DFT results

PBEsol run on Hg2SeTe (P3m1), +2.25% uniaxial strain along [1-100] finished: strain-induced change in total energy = 1.720 meV atom⁻¹, σ (uniaxial, tension positive) = 0.834 GPa
PBEsol run on monoclinic Sr₂SnO₂SeS (#8), -0.5% (100) biaxial strain finished: strain-induced change in total energy = 0.372 meV atom⁻¹, ⟨σ∥⟩ (tension positive) = -0.591 GPa
r2SCAN run on wurtzite GaAs (P63mc), -1.5% biaxial strain in the (11-20) plane finished: strain-induced change in total energy = 5.464 meV atom⁻¹, ⟨σ∥⟩ (tension positive) = -2.499 GPa
PET-OMat-S (machine-learned potential) run on Ir6Zn3ZrAl2 (Immm), -1.5% biaxial strain in the (100) plane finished: strain-induced change in total energy = 8.094 meV atom⁻¹, ⟨σ∥⟩ (tension positive) = -6.161 GPa
PBEsol run on fluorite CaF₂, -1% uniaxial deformation along [110] finished: strain-induced change in total energy = 0.408 meV atom⁻¹, σ (uniaxial, tension positive) = -0.987 GPa
PET-OMat-S (machine-learned potential) run on tetragonal YC₂, +1% (001) biaxial strain finished: strain-induced change in total energy = 2.008 meV atom⁻¹, ⟨σ∥⟩ (tension positive) = 2.313 GPa
AM05 run on tetragonal La₂Zn₂AsSbO₂ (#99), +0.8% (001) biaxial strain finished: strain-induced change in total energy = 1.035 meV atom⁻¹, ⟨σ∥⟩ (tension positive) = 1.161 GPa
r2SCAN run on rhombohedral Cd₄BeTe₅ (#160), +1% uniaxial deformation along [0001] finished: strain-induced change in total energy = 0.640 meV atom⁻¹, σ (uniaxial, tension positive) = 0.627 GPa
MACE-MPA-0 (machine-learned potential) run on tetragonal Ba₂ZrTiN₄ (#99), -1.2% (001) biaxial strain finished: strain-induced change in total energy = 3.303 meV atom⁻¹, ⟨σ∥⟩ (tension positive) = -2.521 GPa
r²SCAN+rVV10 run on MoO3-II (P21/m), +1.5% uniaxial strain along [001] finished: strain-induced change in total energy = 0.308 meV atom⁻¹, σ (uniaxial, tension positive) = 0.430 GPa
r²SCAN+rVV10 run on SrPb2O2I2 (C2/m), +1% biaxial strain in the (001) plane finished: strain-induced change in total energy = 1.146 meV atom⁻¹, ⟨σ∥⟩ (tension positive) = 0.663 GPa
PBEsol run on monoclinic SnSi₃Ge₆ (#8), shear strain of +1.12% between the [010] and [100] directions finished: strain-induced change in total energy = 0.341 meV atom⁻¹, tangential stress = 0.425 GPa
LDA run on GaAlP2 (P-4m2), -0.8% biaxial strain in the (110) plane finished: strain-induced change in total energy = 1.108 meV atom⁻¹, ⟨σ∥⟩ (tension positive) = -1.123 GPa
rev-vdW-DF2 run on BN (P-6m2), -1.5% uniaxial strain along [1-100] finished: strain-induced change in total energy = 5.433 meV atom⁻¹, σ (uniaxial, tension positive) = -12.96 GPa
HSE06 run on cubic Mn₂CoAl (#216), +1.5% (110) biaxial strain finished: strain-induced change in total energy = 2.963 meV atom⁻¹, ⟨σ∥⟩ (tension positive) = 2.673 GPa
MACE-MPA-0 (machine-learned potential) run on Ag2CdGeS4 (I-4), +1.5% biaxial strain in the (001) plane finished: strain-induced change in total energy = 1.298 meV atom⁻¹, ⟨σ∥⟩ (tension positive) = 0.581 GPa